Calculated properties

We ran r²SCAN on Ti3Pd2PtIn3 (P-62m) and found that its near-Fermi-level density of states (DOS, window half-width ≈ 0.2 eV) is 0.389 states/eV per atom, its spin polarization near E_F is 27.70 % and its maximum spin magnetic moment on a single atom is 0.613 μ_B. When Pd9InSn2 (#123) is calculated with r²SCAN, the 589 nm reflectivity is 70.07 %, the refractive index at 589 nm is 2.694, the extinction coefficient κ (λ = 589 nm) is 4.728 and the extinction coefficient κ (λ = 193 nm) is 1.553.